First-principles data

Within RPBE//r2SCAN+rVV10, the reaction Zr* + 4 F* + 2 C2H6(g) → Zr vacancy + ZrF2(C2H5)2(g) + 2 HF(g) at a top Zr atom (originally bonded to 6 F; already out on the surface, 6.4 Å from its lattice site) on fluorinated monoclinic ZrO2(-111), with 18.0 F per nm² (in a rebuilt form of the surface, 1.33 nm² cell) (remark: r2SCAN+rVV10 missed its lab check on which materials etch; the surface has many rebuilt forms, and lower ones may exist; the surface is metastable, as it has a lower form) is found to have a net reaction energy per atom removed of 5.99 eV.